Simulation summary

r²SCAN+rVV10 gives a (001)-oriented surface of ZrSc3O in No. 8 an E_surf of 1.67 J m⁻².

r²SCAN predicts that V2Sb in No. 59 has a modulus of rigidity (G) of 45 GPa and a Young's modulus E of 115 GPa.

r²SCAN gives In2Ti3ZrN2 in No. 156 a modulus of rigidity (G) of 97 GPa and a Young's modulus E of 240 GPa.

RPBE predicts that a (20-1)-oriented surface of Pd3SrP2 in No. 12 has a WF of 3.66 eV.

RPA, on RPBE's structures predicts that a (0001)-oriented surface of AlB2-type Ga2Ca (sites: 1) has a RPA adsorption energy of H of -0.46 eV.

r²SCAN gives the (211) surface of ScPd in Pm-3m a WF of 3.35 eV.

r²SCAN+rVV10 gives a (110)-oriented surface of Al2Cu2Te3Se in No. 5 an E_surf of 0.55 J m⁻².

HSE06 with spin-orbit coupling where it matters, at 300 K predicts that Ga2GeTe in No. 122 (carriers: electrons) has a HSE06 electron DOS mass of 0.06 m₀.

r²SCAN predicts that thallium(I) nitrate-III in No. 62 has a density of 5.87 g/cc, an E_hull (compound itself excluded from the hull) of -80 meV atom⁻¹ and an atomisation energy per atom of 3.67 eV per atom. Experimentally, it has a density of 5.55 g/cm³ (288 to 298 K).

r²SCAN+rVV10 gives CsPaO3 in Pm-3m a theoretical band gap of 3.24 eV.

G0W0@r²SCAN (with r²SCAN's spin-orbit coupling added) predicts that Bi3InS6 in R3m has a theoretical G0W0+SOC direct band gap of 0.92 eV and a theoretical difference between the direct and fundamental band gaps (G0W0+SOC) of 0.00 eV.

r²SCAN predicts that hcp yttrium in No. 194 has a density of 4.37 g/cc, an E_hull (compound itself excluded from the hull) of 0 meV atom⁻¹, an atomisation energy per atom of 4.13 eV per atom and a DOS at EF of 0.86 per eV per atom. Experiment gives it a density of 4.457 g/cm³ (given as specific gravity) and a cohesive energy of 423 kJ/mol, or 4.38 eV per atom (enthalpy of atomization).

the study of a defect (r²SCAN+rVV10, along one configuration coordinate) gives Cr on the Sb site in Sb8Se9S3 in No. 2 a full width at half-maximum (FWHM) of the defect-related PL band at room temperature of 0.37 eV and a HR factor of the defect of 17.2.

r²SCAN+rVV10 gives a (102)-oriented surface of GaZn2AgS4 in No. 121 an E_surf of 0.65 J m⁻².

r²SCANh predicts that CaSr15Ge16O48 in No. 225 has a theoretical band gap of 2.03 eV.

HSE06 gives Sc7Ag8PrBa16O32 in No. 139 (remark: 4f levels left out) a theoretical energy gap including spin-orbit interaction of 3.09 eV.

r²SCAN gives potassium metatitanate in No. 63 an electron polaron level depth (E_CBM − ε_pol) of 1.58 eV, an energy gain on self-trapping of an excess electron of 0.59 eV and a depth of the small electron polaron state localised on titanium of 1.58 eV.

r²SCAN gives NiTa2As in No. 11 an atomic volume of 15.2 Å³/atom.

r²SCAN predicts that AlMgH5 in No. 20 has a modulus of rigidity (G) of 38 GPa and a Young's modulus E of 91 GPa.

r²SCAN predicts that the (111) surface of B2 ZrPd in Pm-3m has an E_surf of 1.60 J m⁻².

r²SCAN predicts that ZnSr2S3 in No. 62 has a density of 3.94 g/cc, an E_hull (compound itself excluded from the hull) of 36 meV atom⁻¹ and an atomisation energy per atom of 4.25 eV per atom.

r²SCAN gives Zr3Ge in No. 86 a density of 6.81 g/cc, an E_hull (compound itself excluded from the hull) of 8 meV atom⁻¹, an atomisation energy per atom of 5.83 eV per atom and a DOS at EF of 0.99 per eV per atom.

r²SCAN gives SnTa8Ti7C16 in No. 2 a modulus of rigidity (G) of 207 GPa and a Young's modulus E of 501 GPa.

HSE06 gives Ca2Si5N8 in No. 9 a theoretical band gap of 4.67 eV. In the lab, it shows an optical gap of 4.44 eV (monoclinic).

r²SCAN+rVV10 gives AgAl5Se8 in P-42m a density of 4.24 g/cc, an E_hull (compound itself excluded from the hull) of 14 meV atom⁻¹ and an atomisation energy per atom of 4.01 eV per atom.

G0W0@r²SCAN predicts that beta-lithium gallate has a one-shot GW band gap of 6.22 eV. Measurements on LiGaO2 (Pna21) find a band gap of 5.6 eV (orthorhombic).

r²SCAN gives Bi4La2O9 in No. 5 a bulk elastic modulus of 78 GPa.

HSE06 predicts that AgGaSeS in Cc has a formation enthalpy of -0.61 eV per atom.

r²SCAN+rVV10 predicts that ZrLaSbO6 in No. 149 has a modulus of rigidity (G) of 56 GPa and a Young's modulus E of 148 GPa.

PBEsol gives Zr3Si2 in P4/mbm an average surface energy γ_avg of the Wulff particle of 2.165 J m⁻², a Wulff area fraction of the main facet family of 37 %, a degree of flatness of the equilibrium particle shape of 1.04, an elongation of the equilibrium morphology of 1, an equilibrium morphology sphericity of 0.96 and a formation energy of a 5-nanometer particle of -0.655 eV per atom.

r²SCAN+rVV10 predicts that Bi2La2Ca in No. 139 has a bulk elastic modulus of 48 GPa.

G0W0@r²SCAN predicts that TaSb3O8 in No. 7 has a one-shot GW band gap of 4.07 eV.